formula	space group	theory	elastic constant C11 [GPa]	elastic constant C12 [GPa]	elastic constant C13 [GPa]	elastic constant C22 [GPa]	elastic constant C23 [GPa]	elastic constant C33 [GPa]
AgGeF6	P-1	r²SCAN	64.6	5.1	28.4	43.5	22.0	69.1